Computed values

We ran DFT-HSE06 on the (102) surface plane of Sr<sub>2</sub>Sc<sub>2</sub>(B<sub>2</sub>O<sub>5</sub>)(BO<sub>3</sub>)<sub>2</sub> in P-1 (O termination above O and 2 O, from the bulk band edges) and found that its EA is 0.5 eV.
We ran DFT-HSE06 on the (100) surface plane of ScMnAsO in P4/nmm (ScMnAsO termination above ScMnAsO, from the bulk band edges) and found that its EA is 3.2 eV.
When the (110) surface plane of Ca<sub>2</sub>Fe<sub>7</sub>O<sub>11</sub> in C2/m (O termination above Ca, from the bulk band edges) is calculated with DFT-HSE06, the EA is 2.5 eV.
We ran DFT-HSE06 on the (101) surface plane of CaV<sub>3</sub>O<sub>8</sub> in C2/m (O termination above O and 2 O, from the bulk band edges) and found that its EA is 5.4 eV.
When the (111) surface plane of half-Heusler NbRuSb (Sb termination above Ru, from the bulk band edges) is calculated with DFT-r2SCAN, the EA is 4.4 eV.
When the (11-20) surface of CuGeO3 in R-3 (ending in O over O and Ge, from the bulk band edges) is calculated with DFT-HSE06, the EA is 4.4 eV.
When the (11-1) surface plane of CuAlTeSe in Cc (Cu termination above Se, from the bulk band edges) is calculated with DFT-HSE06, the EA is 3.4 eV.
We ran r2SCAN+rVV10 on the (100) surface of Mg4Te3Se in P-4m2 (ending in Mg2Te2 over Mg2TeSe, from the bulk band edges) and found that its EA is 3.5 eV.
When the (310) surface plane of HfVO<sub>4</sub> in I4<sub>1</sub>md (2 O termination above O, O, HfV and 2 O, from the bulk band edges) is calculated with r2SCAN+U, the EA is 5.1 eV.
When the (11-24) surface of Ba3(BO3)P in P63/mmc (ending in O over Ba, from the bulk band edges) is calculated with DFT-HSE06 (remark: The ionisation energy lies outside the usual range, so it may be wrong), the EA is -0.3 eV.
When the (001) surface plane of tetragonal spinel copper chromite (Cu termination above Cr<sub>2</sub>O<sub>4</sub>, from the bulk band edges) is calculated with DFT-r2SCAN, the EA is 4.2 eV.
We ran DFT-HSE06 on the (100) surface plane of C<sub>10</sub>H<sub>12</sub>MnN<sub>2</sub>O<sub>6</sub> in C2/c (a half-occupied layer of H termination above H, from the bulk band edges) and found that its EA is 0.4 eV.
We ran DFT-HSE06 on the (010) surface plane of BaAg<sub>2</sub>SnSe<sub>4</sub> in I222 (2 Se termination above BaAg<sub>2</sub>Sn, from the bulk band edges) and found that its EA is 4.2 eV.
We ran DFT-HSE06 on the (001) surface plane of Nb<sub>2</sub>SiSe<sub>4</sub> in P2<sub>1</sub>/c (2 Se termination above Nb<sub>2</sub>Si, from the bulk band edges) and found that its EA is 4.4 eV.
We ran DFT-HSE06 on the (01-12) surface plane of LuNb<sub>6</sub>Cl<sub>18</sub> in R-3 (2 Cl termination above Cl, from the bulk band edges) and found that its EA is 4.8 eV.
When the (10-14) surface plane of KYO<sub>2</sub> in R-3m (O termination above KY, from the bulk band edges) is calculated with DFT-HSE06, the EA is -0.6 eV.
When the (103) surface plane of Ca<sub>2</sub>TiO<sub>4</sub> in I4/mmm (a half-occupied layer of O termination above Ca, from the bulk band edges) is calculated with DFT-r2SCAN, the EA is 4.1 eV.
When the (10-3) surface of VS3 in P21/m (ending in S (out of VS) over S, S, V (out of VS) and VS, from the bulk band edges) is calculated with r2SCAN+rVV10, the EA is 4.6 eV.
We ran DFT-HSE06 on the (130) surface of BaAgScSe2S in Cmcm (ending in Ag over BaS, from the bulk band edges) and found that its EA is 2.8 eV.
We ran r2SCAN+rVV10 on the (001) surface of Sr3Si2As4 in C2/c (ending in Si over As, from the bulk band edges) and found that its EA is 3.1 eV.
When the (1-10) surface plane of C<sub>20</sub>H<sub>26</sub>O<sub>16</sub>Zn<sub>2</sub> in P-1 (HO (out of CH<sub>3</sub>O<sub>2</sub>) termination above H<sub>3</sub>O, from the bulk band edges) is calculated with r2SCAN+rVV10, the EA is 2.9 eV.
We ran DFT-r2SCAN on the (20-1) surface plane of gallium vanadate in C2/m (O termination above V and O, from the bulk band edges) and found that its EA is 4.3 eV.
When the (001) surface plane of SnSbBS<sub>4</sub> in P2<sub>1</sub> (SbS termination above BS, from the bulk band edges) is calculated with r2SCAN+rVV10, the EA is 3.7 eV.
When the (010) surface plane of Ca<sub>3</sub>Ge<sub>2</sub>P<sub>4</sub> in P2<sub>1</sub>/c (Ca<sub>2</sub>P termination above P, from the bulk band edges) is calculated with DFT-r2SCAN, the EA is 3.4 eV.
We ran r2SCAN+rVV10 on the (100) surface of C7H9BrCuN in C2/c (ending in 2 H over 2 H and 2 C, from the bulk band edges) and found that its EA is 2.7 eV.
We ran DFT-HSE06 on the (001) surface of berthierite (FeSb2S4) in Pnma (ending in S over S and Fe, from the bulk band edges) and found that its EA is 4.5 eV.
We ran DFT-r2SCAN on the (010) surface plane of InGa<sub>3</sub>N<sub>4</sub> in Cm (InGa<sub>3</sub>N<sub>4</sub> termination above InGa<sub>3</sub>N<sub>4</sub>, from the bulk band edges) and found that its EA is 4.2 eV.
We ran r2SCAN+rVV10 on the (105) surface plane of Ba<sub>5</sub>TeSe<sub>4</sub> in Immm (Ba<sub>5</sub>TeSe<sub>4</sub> termination above Ba<sub>5</sub>TeSe<sub>4</sub>, from the bulk band edges) and found that its EA is 2.4 eV.
We ran DFT-r2SCAN on the (100) surface plane of Cu<sub>2</sub>CdSnSe<sub>2</sub>S<sub>2</sub> in Fmm2 (Cu<sub>2</sub>Se<sub>2</sub> termination above CdSnS<sub>2</sub>, from the bulk band edges) and found that its EA is 5.4 eV.
We ran DFT-HSE06 on the (100) surface plane of Ti<sub>3</sub>SnO<sub>8</sub> in P2 (2 O termination above 2 Ti, from the bulk band edges) and found that its EA is 5.0 eV.
When the (010) surface plane of AgGaTeSe in Cc (GaSe termination above AgTe, from the bulk band edges) is calculated with r2SCAN+rVV10, the EA is 4.6 eV.
We ran DFT-HSE06 on the (11-20) surface of ZnAl10O16 in R3m (ending in half a plane of Al4O8 over ZnAl6O8, from the bulk band edges) and found that its EA is 1.8 eV.